Calculated properties

## PbHgS2 (P3m1)
DFT (PBEsol) results
bulk elastic modulus: 52 GPa

## Bi2CaCu2Na2 (No. 166)
DFT (r2SCAN) results
elastic stiffness coefficient c33: 44.00 GPa
elastic stiffness coefficient c44: 19.33 GPa
Poisson's ratio (Hill): 0.225
isotropic aggregate VP: 3.385 km/s
transverse acoustic velocity vT in polycrystalline form: 2.017 km/s
Debye temperature from elastic constants: 228.1 K

## ordered Zr0.75Ti0.25Sb0.5As0.5 (No. 164), P3m1 configuration, 5% heteroatomic pairs
PET-MAD-S 1.6 (machine-learned potential) results
atomic volume: 21.7 Å³ per atom

## Pb7Nb10 (No. 162)
DFT (PBEsol) results
bulk elastic modulus: 116 GPa